{"formula": "Cr₂Si₉C₉P₄", "sg": "P3m1, no. 156", "xc": "HSE06 hybrid DFT", "calculated smallest direct gap [eV]": 1.28, "volumetric mass density [g/cm3]": 3.61}
{"formula": "Ca₄Y₂Ni₁₆Si₇", "sg": "I4/mmm, no. 139", "xc": "r2SCAN meta-GGA", "volumetric mass density [g/cm3]": 6.12, "atomisation energy per atom [eV per atom]": 4.78}